DFT results

PtAgCu₃ in I4mm, point defect V_Pt⁰, 45-atom cell, μi = μi(pure element) by OFR2 (remark: doubtful: it includes the strain energy of another functional's geometry) => defect formation enthalpy ΔHf 1.52 eV
RhSi₃As₂ in P1 by ωB97X (remark: doubtful: the k-points may have missed a band edge, or a crossing of bands) => theoretical widest band gap in the vicinity of the Fermi level 5.352 eV, theoretical HOMO-LUMO energy gap ΔEHL 5.352 eV
Ni2AuSn in I4/mmm, In substituting for Sn, 1 in 8 by DFT-PBEsol => length of lattice vector a 5.773 angstrom, c-axis length 6.831 angstrom, average distance from the dopant site to its 12 nearest neighbors 2.756 angstrom, volume change per atom -0.121 %
Ca₆PdSb₂ in P6̄2m by MACE-MPA-0 (machine-learned potential) => VRH shear modulus G 22.94 GPa, Young's modulus (Voigt–Reuss–Hill average) 56.69 GPa, second-order elastic constant C11 63.43 GPa, second-order elastic constant C12 22.91 GPa, second-order elastic constant C13 21.72 GPa, second-order elastic constant C33 62.14 GPa
CaYPS in R3m by DD-r2SCANH => theoretical band-gap energy 1.54 eV
(112̄0) SnGe₃S₂Se₂ surface in R3m, 7.8 Å thick film by HSEsol => ionization potential (IP) 5.15 eV
K2NiF4-type Sr₂RuO₄ by PBEsol+DMFT => maximum dynamically screened moment of a d shell in the paramagnetic state 0.823 Bohr magnetons, largest equal-time local magnetic moment of any d shell 1.729 Bohr magnetons
Pb₂Ta₂O₇ in C2/m by PBE0 => theoretical band-gap energy 4.85 eV
Bi₄Sb₂Se₄Te₅ in Cm, free-standing 2D crystal, 1 monolayer by TASK (remark: doubtful) => ionization potential (IP) 5.35 eV
(110) Fr₃IrF₆ surface in Fm3̄m, 6.8 Å thick film by DFT-PBEsol (remark: doubtful: the cells may differ in a second way, such as a distortion that only some of them made, so their differences needn't come from the stated change) => E_vac − E_CBM 1.69 eV
SrZrAs₂O₈ in C2/m by r2SCAN+rVV10 => V/N 14.6 Å3/atom
ZnP₂ in Pna2₁ by DFT-HSE06 => length of lattice vector a 9.299 angstrom, unit-cell parameter b 5.136 angstrom, c-axis length 5.023 angstrom, ρ_calc 3.525 g cm⁻³, nearest-neighbor distance averaged over all atoms 2.238 angstrom, closest atom–atom distance 2.171 angstrom [expt.: ZnP2 (β, monoclinic, P21/c): density 3.55 g/cm³]